Computed values

Ca₃Au₇Si₂ [P2/m] by r2SCAN -> calcium 3d density of states at the Fermi energy per eV per calcium atom 0.26, gold 5d density of states at the Fermi energy per eV per gold atom 0.073, silicon 3p density of states at the Fermi energy per eV per silicon atom 0.45